DFT results

AgAuZn2 [Fm-3m, no. 225] by r2SCAN => ε2^inter(0.5 eV) 66, ε2^inter(0.75 eV) 16, ε2^inter(1 eV) 5.9, ε2^inter(1.25 eV) 3.0, ε2^inter(1.5 eV) 1.7, ε2^inter(2 eV) 0.86